Compound, Symmetry, Case, Functional, Remark, Result
nickel monosilicide (NiSi), #62, "Al diffusing by the vacancy mechanism, on Si's site, paired with a vacancy of Si, axes b < a < c", RPBE on r2SCAN geometries, not checked against measurements; an upper bound; activation energies built on it missed their lab check, "activation energy for migration in the [010] direction 1.32 eV; E_m (3D), upper bound 1.44 eV; highest transition-state energy among the impurity hops, referenced to the ground-state impurity–vacancy complex 0.52 eV"
low-density non-crystalline InGaZnO4 (mass density 5.53 g/cm³), -, "O atom (bonded to 2 In and 1 Zn; 2.96 Å from the defect) at an O vacancy holding one H (charge -1; as H on metal; the missing O was bonded to 4 In; nearest metals In at 1.9 Å, In at 2.0 Å, In at 2.5 Å, In at 2.7 Å and Ga at 3.6 Å)", LAK on r2SCAN geometries, "such values missed their lab check; a learned potential made the glass; metals trap two of the electrons, and in HSE06 such forms are almost never as stable as charge +1; includes a lasting rearrangement of the glass", C_Q(¹⁷O) 4.61 MHz
reaction Rh(EtCp)(CO)2(g) → Rh(s) + 19/20 cyclo[C(CHCH3)CHCHCHCH](g) + 2 CO(g) + 7/20 CH4(g), -, -, optB88-vdW//rev-vdW-DF2, "this method missed its lab check, putting depositions too far uphill", "electronic contribution to the reaction energy 2.02 eV; Gibbs reaction energy at 200 °C, all gases at 1 bar each 0.21 eV; Gibbs reaction energy at 300 °C, all gases at 1 bar each -0.13 eV; Gibbs reaction energy at 400 °C, all gases at 1 bar each -0.47 eV"
Mo(110)/TaN/Mo(110) heterostructure with bcc Mo and a melt-and-quench TaN layer of about 5 Å, -, "the lowest in energy of 3 small samples, listed from the bottom up, close-packed rows parallel", LAK + Landauer transport, the same calculation in r2SCAN missed its lab check on sharp joins of pure metals; a learned potential made the glass; the film has reacted with the leads, AR 2.68 fΩ m²; average electron reflection coefficient 74.9 %; areal Landauer conductance 0.2799 ×10¹⁵ S/m²
"Cl⁻ formation from gaseous SnCl(OH) by electron-induced ion-pair dissociation, leaving Sn(OH)⁺", -, -, B2GP-PLYP-D3(BJ)//ωB97X-D3(BJ), not checked against measurements, thermochemical threshold E_th(0 K) 7.28 eV
the gas-phase ion-pair formation e⁻ + SiMe2(tBu) → SiMe2⁻ + tBu⁺ + e⁻, -, -, PBE0-D3(BJ)//ωB97X-D3(BJ), not checked against measurements, thermochemical threshold E_th(0 K) 8.52 eV
"an As dangling bond (backed by one As, one Ga and one In) with added H near the interface of Al2O3 on As-terminated In0.5Ga0.5As(001)", -, "0.9 Å into the In0.5Ga0.5As from interface 1, the upper As-terminated (001) face of In0.5Ga0.5As against Al2O3", TASK, one site in one model; one charge is only metastable; a lower structure may be missing; the defect moves or rebonds away from this site; the same calculation in HSE06 missed its lab check, energy of the 0/-1 transition level relative to the valence-band edge of In0.5Ga0.5As 0.91 eV
"the aqueous conversion of [MnF5]²⁻ (square pyramidal, quintet) to [MnF5(H2O)]²⁻ (octahedral, quintet)", -, balanced by liquid water, PBE0-D3(BJ)/SMD//B3LYP-D4 with no outer waters, not checked against measurements, standard free energy change ΔG° at 25 °C 11.2 kJ mol⁻¹